Simulation summary

crystal; symmetry; theory; lowest Γ-point phonon frequency excluding acoustic modes (imaginary reported as negative) [1/cm]
B2NP; #115; PET-OMat-S (machine-learned potential); 253.5